Simulation summary

Calculations on Ba3C12O2 in P-3m1 with DFT-r2SCAN yield a net magnetic moment of 0.0 μB per atom.